Calculations on Nd2AlO3N in #107 with r2SCAN yield a C11 of 333 GPa, a C12 of 105 GPa, a C13 of 136 GPa, a C33 of 301 GPa, a C44 of 132 GPa and a C66 of 136 GPa.
With r2SCAN, we obtain for Ca3Mn3N5 in #2 a C24 of 5.7 GPa, a C25 of -1.0 GPa, a C26 of 20.8 GPa, a C34 of 1.8 GPa, a C35 of -15.1 GPa and a C36 of 8.1 GPa.
Calculations on La3W2N6 in I4/mmm with r2SCAN (remark: elastically unstable) yield a C11 of 256 GPa, a C12 of 268 GPa, a C13 of 101 GPa, a C33 of 271 GPa, a C44 of 72.6 GPa and a C66 of 121 GPa.
Calculations on HoCr6Ge6 in Amm2 with r2SCAN yield a C44 of 80.8 GPa, a C55 of 86.6 GPa and a C66 of 86.8 GPa.
Calculations on Ga4TiO8 in #12 with r2SCAN yield a C46 of -8.6 GPa.
With r2SCAN, we obtain for Bi3IrO7 in Cmcm a C44 of 75.4 GPa, a C55 of 66.0 GPa and a C66 of 61.9 GPa.
Calculations on Fe(SeO4)F in C2/c with r2SCAN+U yield a C44 of 36.3 GPa, a C55 of 66.7 GPa, a C66 of 40.3 GPa, a C15 of 34.3 GPa, a C25 of -2.1 GPa and a C35 of -15.2 GPa.
Calculations on Nb2Cr3Si in #194 with r2SCAN yield a C11 of 412 GPa, a C12 of 166 GPa, a C13 of 141 GPa, a C33 of 435 GPa and a C44 of 123 GPa.
With r2SCAN, we obtain for Sr4NiRh2C5 in C2/m a C44 of 30.7 GPa, a C55 of 62.4 GPa, a C66 of 15.5 GPa, a C15 of -12.1 GPa, a C25 of 0.7 GPa and a C35 of -18.3 GPa.
With r2SCAN, we obtain for Dy2Ni12As7 in #174 a C11 of 243 GPa, a C12 of 134 GPa, a C13 of 116 GPa, a C33 of 234 GPa and a C44 of 48.1 GPa.
Calculations on AgTi6S12 in #12 with r2SCAN yield a C46 of -17.3 GPa.
Calculations on Ta5Al in #65 with r2SCAN yield a C44 of 97.9 GPa, a C55 of 98.7 GPa and a C66 of 43.0 GPa.
With r2SCAN, we obtain for Ta6RuGa in #200 a C11 of 417 GPa, a C12 of 120 GPa and a C44 of 79.3 GPa.
Calculations on CaMnF5 in #15 with r2SCAN+U yield a C44 of 29.1 GPa, a C55 of 53.2 GPa, a C66 of 10.3 GPa, a C15 of 53.9 GPa, a C25 of -26.6 GPa and a C35 of -12.4 GPa.
Calculations on C6H8Cl4N4Pd in P21/c with r2SCAN+rVV10 yield a C44 of 11.0 GPa, a C55 of 31.5 GPa, a C66 of 10.2 GPa, a C15 of 23.9 GPa, a C25 of 2.9 GPa and a C35 of 29.3 GPa.
Calculations on Cu6InAl6 in Immm with r2SCAN yield a C11 of 171 GPa, a C12 of 81.4 GPa, a C13 of 82.3 GPa, a C22 of 183 GPa, a C23 of 91.3 GPa and a C33 of 164 GPa.